F4HgPb (space group I41/amd, #141) by r²SCAN+rVV10 → net magnetic moment 0.00 μB/atom
Cu4GdIn (space group F-43m, #216) by r²SCAN → net magnetic moment 0.00 μB/atom